First-principles data

At the hybrid DFT (HSE06) level, ZnLuCa [I4mm] (cell parameters taken from CaLaZn) shows a near-Fermi-level density of states (DOS, window half-width ≈ 0.2 eV) of 0.692 states/eV per atom and an avg. Fermi velocity vF of 4.592 10⁵ m/s.